We ran PBEsol on rescaled r2SCAN geometries on a free-standing 0.75 nm thick (110) film of CoSi2 (space group Fm-3m) (4 atomic layers, with 5 O atoms/nm² adsorbed in an ordered layer on the top face, 300 K, current along [001]) (remark: not checked against measurements) and found that its Sharvin conductance per width GSh/W at a Fermi-level offset of -0.2 eV is 6.85 G₀/nm, its Sharvin conductance per width GSh/W at a Fermi-level offset of -0.1 eV is 6.12 G₀/nm, its Sharvin conductance per width GSh/W at a Fermi-level offset of +0.1 eV is 4.73 G₀/nm and its Sharvin conductance per width GSh/W at a Fermi-level offset of +0.2 eV is 4.65 G₀/nm. We ran PBEsol on rescaled r2SCAN geometries on a freestanding 0.8-nm-thick (0001)-oriented thin film of Mo1 P1 (space group P-6m2) (5 atomic layers, both faces Mo-terminated, with 5.5 Cl atoms/nm² adsorbed in an ordered layer on the top face, 300 K, current along [1-100]) (remark: not checked against measurements; the adsorbed atoms are so close that they probably repel and overlap) and found that its G_ball/W is 7.55 G₀/nm, its area-specific ballistic conductance G_bal/A is 0.741 ×10¹⁵ S/m², its area-normalized ballistic conductance relative to bulk is 1.20 and its (σ/τ)/(σ/τ)_bulk at equal constant τ is 0.513. We ran RPBE on rescaled r2SCAN geometries on a freestanding 1.78-nm-thick (110)-oriented thin film of Mo (space group Im-3m) (8 atomic layers, with 7.1 N atoms/nm² adsorbed in an ordered layer on the top face, 300 K, current along [001]) (remark: not checked against measurements) and found that its Sharvin conductance per width GSh/W at a Fermi-level offset of -0.2 eV is 21.4 G₀/nm, its Sharvin conductance per width GSh/W at a Fermi-level offset of -0.1 eV is 21.2 G₀/nm, its Sharvin conductance per width GSh/W at a Fermi-level offset of +0.1 eV is 20.3 G₀/nm and its Sharvin conductance per width GSh/W at a Fermi-level offset of +0.2 eV is 21.8 G₀/nm. When a free-standing 1.82 nm thick (111) film of IrAl (space group Pm-3m) (21 atomic layers, both faces Al-terminated, 300 K, current along [1-21]) is calculated with PBEsol on rescaled r2SCAN geometries (remark: not checked against measurements), the G_ball/W is 9.04 G₀/nm, the area-specific ballistic conductance G_bal/A is 0.386 ×10¹⁵ S/m², the area-normalized ballistic conductance relative to bulk is 1.19 and the (σ/τ)/(σ/τ)_bulk at equal constant τ is 0.955. We ran r2SCAN meta-GGA on a freestanding 1.24-nm-thick (010)-oriented thin film of Si2 Ti1 (space group Fddd) (with a the shortest axis and c the longest, 18 atomic layers, both faces Si-terminated and cut 0.72 Å above the next Ti layer, 300 K, current along [10-1]) (remark: not checked against measurements) and found that its Sharvin conductance per width GSh/W at a Fermi-level offset of -0.2 eV is 8.30 G₀/nm, its Sharvin conductance per width GSh/W at a Fermi-level offset of -0.1 eV is 7.66 G₀/nm, its Sharvin conductance per width GSh/W at a Fermi-level offset of +0.1 eV is 7.15 G₀/nm and its Sharvin conductance per width GSh/W at a Fermi-level offset of +0.2 eV is 6.48 G₀/nm. When a freestanding 1.77-nm-thick (110)-oriented thin film of Ir (space group Fm-3m) (13 atomic layers, 300 K, current along [001]) is calculated with RPBE on rescaled r2SCAN geometries (remark: not checked against measurements), the G_ball/W is 27.5 G₀/nm, the area-specific ballistic conductance G_bal/A is 1.19 ×10¹⁵ S/m², the area-normalized ballistic conductance relative to bulk is 0.594 and the (σ/τ)/(σ/τ)_bulk at equal constant τ is 0.356. We ran RPBE on rescaled r2SCAN geometries on a freestanding 0.72-nm-thick (100)-oriented thin film of Cu (space group Fm-3m) (4 atomic layers, with 7.8 N atoms/nm² adsorbed in an ordered layer on the top face, 300 K, current along [001]) (remark: not checked against measurements) and found that its G_ball/W is 4.78 G₀/nm, its area-specific ballistic conductance G_bal/A is 0.504 ×10¹⁵ S/m², its area-normalized ballistic conductance relative to bulk is 0.480, its (σ/τ)/(σ/τ)_bulk at equal constant τ is 0.327 and its ballistic conductance relative to the clean film along the same crystal direction is 0.485. We ran RPBE on rescaled r2SCAN geometries on a freestanding 1.07-nm-thick (111)-oriented thin film of Al1 Ni1 (space group Pm-3m) (13 atomic layers, both faces Al-terminated, with 7.1 F atoms/nm² adsorbed in an ordered layer on the top face, 300 K, current along [1-21]) (remark: not checked against measurements) and found that its Sharvin conductance per width GSh/W at a Fermi-level offset of -0.2 eV is 10.5 G₀/nm, its Sharvin conductance per width GSh/W at a Fermi-level offset of -0.1 eV is 9.28 G₀/nm, its Sharvin conductance per width GSh/W at a Fermi-level offset of +0.1 eV is 10.1 G₀/nm and its Sharvin conductance per width GSh/W at a Fermi-level offset of +0.2 eV is 9.73 G₀/nm. We ran RPBE on rescaled PBEsol geometries on a freestanding 2.99-nm-thick (110)-oriented thin film of Al1 Co1 (space group Pm-3m) (15 atomic layers, 300 K, current along [001]) (remark: not checked against measurements) and found that its G_ball/W is 19.7 G₀/nm, its area-specific ballistic conductance G_bal/A is 0.500 ×10¹⁵ S/m², its area-normalized ballistic conductance relative to bulk is 1.07 and its (σ/τ)/(σ/τ)_bulk at equal constant τ is 0.862. When a freestanding 2.29-nm-thick (110)-oriented thin film of Rh (space group Fm-3m) (17 atomic layers, 300 K, current along [001]) is calculated with PBEsol on rescaled r2SCAN geometries (remark: not checked against measurements; functionals differ widely on its moments), the Sharvin conductance per width GSh/W at a Fermi-level offset of -0.2 eV is 39.9 G₀/nm, the Sharvin conductance per width GSh/W at a Fermi-level offset of -0.1 eV is 42.1 G₀/nm, the Sharvin conductance per width GSh/W at a Fermi-level offset of +0.1 eV is 48.9 G₀/nm and the Sharvin conductance per width GSh/W at a Fermi-level offset of +0.2 eV is 51.4 G₀/nm. When a freestanding 0.5-nm-thick (100)-oriented thin film of Nb1 P1 (space group I41md) (3 atomic layers, 300 K, current along [010]) is calculated with PBEsol on rescaled r2SCAN geometries (remark: not checked against measurements; functionals differ widely on its moments), the G_ball/W is 3.56 G₀/nm, the area-specific ballistic conductance G_bal/A is 0.553 ×10¹⁵ S/m², the area-normalized ballistic conductance relative to bulk is 8.58, the (σ/τ)/(σ/τ)_bulk at equal constant τ is 3.74 and the G↑/(G↑ + G↓) in the ballistic limit (↑ = majority spin) is 71 %. When a freestanding 0.78-nm-thick (111)-oriented thin film of Al1 Ru1 (space group Pm-3m) (9 atomic layers, both faces Al-terminated, 300 K, current along [10-1]) is calculated with r2SCAN meta-GGA (remark: not checked against measurements), the Sharvin conductance per width GSh/W at a Fermi-level offset of -0.2 eV is 5.85 G₀/nm, the Sharvin conductance per width GSh/W at a Fermi-level offset of -0.1 eV is 6.06 G₀/nm, the Sharvin conductance per width GSh/W at a Fermi-level offset of +0.1 eV is 5.23 G₀/nm and the Sharvin conductance per width GSh/W at a Fermi-level offset of +0.2 eV is 6.25 G₀/nm.